Computed values

Task: estimate the r2SCAN with spin–orbit coupling result for conduction-band electrons in orthorhombic O7 Si2 Y2 (Pnma, No. 62).
Answer: maximum PF/τ at 300 K 2.8 ×10¹⁰ W/(m K² s), maximum PF/τ at 600 K 7.6 ×10¹⁰ W/(m K² s) and maximum PF/τ at 900 K 11 ×10¹⁰ W/(m K² s)

Task: estimate the r2SCAN+rVV10 and r2SCAN result for PdGeSe3 (C2/m).
Answer: Fröhlich α (electrons) 0.140, polaron binding energy for electrons 4.0 meV, electron polaron effective mass 0.36 m_0, Fröhlich polaron coupling constant for holes 0.246, polaron binding energy for holes 7.2 meV and m* (hole polaron) 1.1 m_0

Task: estimate the DFT (r2SCAN) result for orthorhombic Ga10 Ni1 Pr3 (Pmmm, No. 47).
Answer: superconducting Tc at mu* = 0.10 in the absence of 4f moments 0.39 K and superconducting Tc at mu* = 0.16 in the absence of 4f moments 0.00 K

Task: estimate the DFT (r2SCAN) result for double perovskite La2MgPtO6 (at T = 300 K).
Answer: frequency at 50% cumulative lattice thermal conductivity 50 cm^-1 and frequency at 90% cumulative lattice thermal conductivity 132 cm^-1

Q: What does r2SCAN+U give for TbCrO3 (Pnma)?
A: The average volume per atom is 11.0 Å³/atom.

Q: What does r2SCAN+rVV10 and r2SCAN give for trigonal Ca(SCN)2·4H2O (P3_221, No. 154)?
A: The strongest IR peak position is 3574 cm^-1, the highest infrared intensity among the vibrational modes is 1924 km/mol, the total infrared intensity is 13470 km/mol and the maximum polar-mode LO frequency ω_LO is 3633 cm^-1.

Task: estimate the DFT (r2SCAN) result for orthorhombic Cl2 O1 Pa1 (Pbam, No. 55) (at T = 300 K).
Answer: C_V 1.60 MJ/(m³ K)

Q: What does DFT (r2SCAN) give for cubic C1 Ti3 Zn3 (Fd-3m, No. 227) (remark: without LO-TO splitting)?
A: The top zone-centre optical mode is 585 cm^-1.

Q: What does r2SCAN with spin–orbit coupling give for p-type carriers in orthorhombic As1 Hg1 S3 Tl1 (Cmce, No. 64)?
A: The absolute Seebeck coefficient S(T = 900 K) at doping level N = 1e+18 cm⁻³ is 738 uV/K, the absolute Seebeck coefficient S(T = 900 K) at doping level N = 1e+19 cm⁻³ is 541 uV/K, the absolute Seebeck coefficient S(T = 900 K) at doping level N = 1e+20 cm⁻³ is 344 uV/K and the absolute Seebeck coefficient S(T = 900 K) at doping level N = 1e+21 cm⁻³ is 156 uV/K.

Q: What does r2SCAN with spin–orbit coupling give for p-type carriers in monoclinic Ge1 Rb2 S3 (C2/m, No. 12)?
A: The absolute Seebeck coefficient S(T = 900 K) at doping level N = 1e+18 cm⁻³ is 818 uV/K, the absolute Seebeck coefficient S(T = 900 K) at doping level N = 1e+19 cm⁻³ is 619 uV/K, the absolute Seebeck coefficient S(T = 900 K) at doping level N = 1e+20 cm⁻³ is 422 uV/K and the absolute Seebeck coefficient S(T = 900 K) at doping level N = 1e+21 cm⁻³ is 229 uV/K.

Task: estimate the r2SCAN and HSE06 result for tetragonal PdF2.
Answer: maximum polar-mode LO frequency ω_LO 486 cm^-1

Task: estimate the DFT (r2SCAN) result for triclinic Mg1 O7 Se2 (P-1, No. 2) (remark: without LO-TO splitting).
Answer: top zone-centre optical mode 1018 cm^-1